Hf₀.₅Zr₀.₅O₂ (polar orthorhombic Pca2₁) doped with Mn on 3.12% of the cation sublattice and charge-balanced by vacancies on 1.56% of O sites, stress-free, one quasi-random Zr16Hf15MnO63 cell, uniform polarization reversal with the polar and spacer layers swapping roles by r2SCAN+rVV10 (remark: not checked against measurements) => energy of the polarization-reversed state with respect to the starting state, for a fixed dopant arrangement 16.2 meV per formula unit, Psp (half the switching charge along c) 50.9 μC/cm²
TiN(001)/m-HfO₂(010)/TiN(001) stack, O atom (bonded to 2 Hf at 1.96 to 2.00 Å and 1 Ti at 2.05 Å; 2.9 Å from the defect's centre; 2.0 Å into the monoclinic HfO2(010) from the electrode's outer plane) at O on N's site (in the electrode's outer plane) in a stack by DFT-r2SCAN (remark: one small model of the interface; the stack has a lower, rebuilt form) => ground-state QTAIM charge of O -1.31 e, screening charge (electrons gained) on the core-hole atom in bands within roughly 1 eV of EF -0.01
coherent, periodic multilayer of rock-salt-type MgO and CaO with layers parallel to (001), 2 and 2 cation planes in turn, stress-free, space group P4/nmm, pseudocubic axes a ≤ b, single domain at 0 K and fixed strain by DFT (LDA) (remark: not checked against measurements; r2SCAN+rVV10 misses the rise in permittivity seen in real (Be,Mg)O films) => avg. static dielectric constant κ 25.2, static permittivity ε⊥ perpendicular to the layers 11.0, static dielectric tensor component εaa 32.3, static dielectric constant along b 32.3, static permittivity parallel to the c axis 11.0
hexagonal wurtzite Al₀.₆₇Sc₀.₃₃N having Be on 12.5% of its cation sites and compensating vacancies on 4.17% of its N sites, stress-free, one quasi-random Al26Sc16Be6N46 cell by r2SCAN+rVV10 (remark: this method missed its lab check) => ε∞ (E ⊥ c) 5.07, electronic dielectric constant along [0001] 5.38
hydroxylated m-ZrO₂(1̄11) (4.5 bridging OH nm⁻²), reaction O-H* + O-Hf(NEtMe)3* → (O)2Hf(NEtMe)2* + HNEtMe (later ligand exchange; following O-H* + Hf(NEtMe)4 → O-Hf(NEtMe)3* + HNEtMe; the grafted Hf is bonded to two O of the surface), 1.33 nm² cell by r2SCAN+rVV10 (remark: this method missed its lab check on barriers) => activation barrier 1.15 eV, reverse activation energy from the adsorbed products 0.28 eV
*CH₃CCH → *CH₂CCH + *H on the Al/Sc-terminated Al₃Sc(111) facet by harmonic transition-state theory on r2SCAN+rVV10//rev-vdW-DF2 (remark: the same calculation in rev-vdW-DF2 missed its lab check on barriers) => log10(kf/s⁻¹) at 200 °C 2.6, log10(kf/s⁻¹) at 300 °C 4.3, log10(kf/s⁻¹) at 400 °C 5.5, log10 of the reverse reaction rate per site in s⁻¹ at unit coverages and 300 °C 6.1, log10 of the reactive sticking coefficient at 300 °C 0.0
V_O defect in amorphous In-Zn oxide, In/Zn = 1/5, 150-atom sample no. 3 by HSE06 (relaxed in HSE06) (remark: a learned potential made the glass; not checked against measurements; corrected for the glass's own relaxation; a lower path may be missing) => long-range diffusion barrier relative to the most stable site, q = +2 1.32 eV
the transition state for diffusion of N into the Ni/Si-terminated NiSi(111) surface, axes b < a < c, the most weakly bound atom of an adsorbed layer of 5.2 N atoms/nm² (4 per cell), with the others left on the surface, between its most stable site on the surface and that up to 2.15 Å deep by rev-vdW-DF2 (remark: the layer reconstructs the surface, and other reconstructions may be lower) => lower transverse-mode frequency of nitrogen in the rigid-lattice approximation 531 1/cm, wavenumber ν̃ of the higher of two localised N modes across the path in a static lattice 883 1/cm
rock-salt TiN (Fm3̄m, #225), In-vacancy pair (In_Ti–V_Ti), in the lowest form on its migration path by DFT-r2SCAN (remark: a rival form or path lies close; not checked against measurements) => Ω_rel 3.7 Å^3
surface step TiI* + H* → Ti* + HI* over Al-terminated Al₃Ti(110) by rev-vdW-DF2 => Ti-I bond length in the transition state (breaking bond) 4.70 angstrom, transition-state I–H distance for the bond being formed 1.71 angstrom, imaginary frequency of the transition state (magnitude, rigid slab) 13 1/cm, net atomic Bader charges summed over the adsorbate in the transition state 0.35 e, zero-point energy correction to the forward activation energy -0.06 eV
an adlayer of OH on Si-terminated MnP-type RhSi(011) (axes b < a < c), 1.58 nm² cell by rev-vdW-DF2 (remark: the surface itself rearranges; lies above a mixture of thinner and denser layers in rev-vdW-DF2) => work function at an adsorbate density of 6.3 nm⁻² 4.86 eV, Bader net charge per adsorbed species (mean) at 6.3/nm² -0.78 e, work function at an adsorbate density of 7.6 nm⁻² 4.99 eV, Bader net charge per adsorbed species (mean) at 7.6/nm² -0.78 e, work function at an adsorbate density of 10.1 nm⁻² 4.64 eV, Bader net charge per adsorbed species (mean) at 10.1/nm² -0.79 e
Hf in place of one Ru atom 3.9 Å below the stepped Ru(10-15) surface by rev-vdW-DF2 (remark: this method missed its lab check on pure metals) => substitutional formation energy E_form (Hf supplied by solid hafnium, Ru removed to solid ruthenium) -0.90 eV
TiN(001)/amorphous Al₂O₃/TiN(001) with an excess of 5.2 O atoms nm⁻², mean line of the regular Al atoms 3 to 5.5 Å from the metal in the amorphous Al2O3 in a stack by LAK ΔSCF on r2SCAN geometries (remark: one small model of the interface; the stack has a lower, rebuilt form; the oxide's binding energies are probably too high) => Fermi-level-referenced Al 2p binding energy (calibrated with one measured line) 74.45 eV
3C-SiC (F-43m), B on C's site, 3C polytype, charge 0, spin 1/2, about C1 symmetry, nucleus: C with 4 Si at 1.88 to 1.90 Å, 3.14 Å from the atom with the most spin by r2SCAN on HSE06 geometries (remark: in a test radical the isotropic part was over 25% off the all-electron value) => carbon-13 contact hyperfine coupling 13.1 MHz, dipolar ¹³C hyperfine coupling constant T (A∥ = a_iso + 2T) 5.70 MHz
gaseous SiH2(AsH3), name: (arsine)dihydridosilicon by r2SCAN-D4//ωB97X-D3(BJ) (remark: not checked against measurements) => IE_v 7.91 eV, adiabatic IE with rearrangement upon ionization 7.07 eV
CHOH on Rh(111) with 6.0 preadsorbed CO per nm², 1.01 nm² cell by RPBE//rev-vdW-DF2 (remark: the same calculation in rev-vdW-DF2 missed its lab check on clean surfaces) => formation energy taking CH₄(g), H₂O(g) and H₂(g) as reference states 1.97 eV, adsorption energy relative to that on the clean surface (positive = destabilized) 0.05 eV